First-principles data

ZnLa$_2$BaS$_5$ [I4/mcm, #140], sulfur vacancy defect, multiplicity 4, Wyckoff letter c, fractional position 0, 0, 0 by r2SCAN with HSE06 band edges (remark: further charges may be stable) -> no-phonon line energy for hole trapping by the defect in charge state +1 2.16 eV, relaxation energy E$_{rel}$ (hole capture, initial charge +1) 0.23 eV, average vibrational quantum for hole capture by a center of charge +1 27 meV, lower-bound Huang-Rhys factor for capture of a hole by the defect with charge +1 8.7, classical barrier height E$_b$ for nonradiative h⁺ capture at q = +1 4.00 eV, luminescence peak if a centre of charge +1 captures a hole radiatively 1.93 eV
PtZnF$_6$ [R$\bar{3}$, #148], cobalt dopant on a zinc site, optimal growth conditions for forming the defect by r2SCAN with HSE06 band edges (remark: further charges may be stable) -> defect formation energy E^f for a mid-gap Fermi level -0.10 eV